In$_2$AuBaGe in Fmm2 / DFT-PBEsol / theoretical band gap 0.00 eV
CoHfSi$_2$(100) surface in Cmcm, d$_{slab}$ = 9.3 Å / WC (remark: doubtful: it includes the strain energy of another functional's geometry) / surface energy 2.10 J/m2
Ni$_2$Cu$_4$Sc$_5$Mg in Cm / DFT-PBEsol / formation energy -0.31 eV/atom
Al$_2$Mo$_2$Ti in P4/mbm / DFT-r2SCAN / density of states within about 0.4 eV of the Fermi level 0.363 states/eV per atom
ScYTe$_4$ in C2/c / DFT-PBEsol / volume 27.6 Å³/atom
TbSeO$_3$Cl(010) surface in Pnma, d$_{slab}$ = 3.5 Å / SevenNet-0 (machine-learned potential) / surface energy 0.42 J/m2
NiHf$_2$C(110) surface in Cmcm, d$_{slab}$ = 9.8 Å / DFT-PBEsol / surface energy 2.75 J/m2
TeSe(001) surface in P2$_1$2$_1$2$_1$, d$_{slab}$ = 16.8 Å / HSE12s (remark: doubtful: this k-mesh is coarse for a metal) / ionization potential 5.04 eV
Ga$_4$NiRh$_2$La(10$\bar{1}$0) surface in R$\bar{3}$m, d$_{slab}$ = 6.0 Å / DFT-HSE06 / theoretical band gap 0.00 eV
SnPb$_2$Se$_2$Te in P3m1, neutral antisite Se on the Te sublattice, supercell of 24 atoms / DFT-r2SCAN / theoretical widest gap near the Fermi level 0.433 eV / theoretical gap between filled and empty levels 0.433 eV
InPt$_4$NiFe$_2$ in Fmmm / r2SCAN+rVV10 (remark: doubtful: it includes the strain energy of another functional's geometry) / energy of mixing from Fe3Pt4In and Ni3Pt4In in the Pmmm structure -35.15 meV/atom
Ga2Al5SiP2Sb6 in P1, far pair / DFT-r2SCAN (remark: doubtful: the reference from which the result counts may be unsound) / interaction energy of the pair (negative for attraction) -0.145 eV
Ga$_4$N$_3$As in Pmn2$_1$, neutral Ga vacancy (site 2 of 4), supercell of 32 atoms / DFT-PBEsol / density of states within about 0.4 eV of the Fermi level 0.235 states/eV per atom
Ni$_3$Co$_4$(0001) surface in P6$_3$/m, d$_{slab}$ = 4.0 Å / DFT-r2SCAN / density of states within about 0.2 eV of the Fermi level 0.968 states/eV per atom / spin polarisation near the Fermi level -70.21 % / largest spin moment on one atom 2.038 μB
ZnInF6 in R-3 / SevenNet-0 (machine-learned potential) / elastic constant C44 15.49 GPa / Poisson's ratio (Hill average) 0.058 / longitudinal speed of sound in a polycrystal 2.666 km/s / transverse speed of sound in a polycrystal 1.826 km/s / elastic Debye temperature 238.1 K
MgIrZn in I4mm, (110) surface, 13.3 Å film / DFT-HSE06 / theoretical band gap 0.00 eV